Calculated properties

K3VO3S in P21/m | DFT-r2SCAN | rms displacement of K along the a axis at 298 K: 0.160 Å | rms displacement of K along the b axis at 298 K: 0.142 Å | u_rms of K along c at 298 K: 0.144 Å | rms displacement of V along the a axis at 298 K: 0.117 Å | rms displacement of V along the b axis at 298 K: 0.100 Å | u_rms of V along c at 298 K: 0.109 Å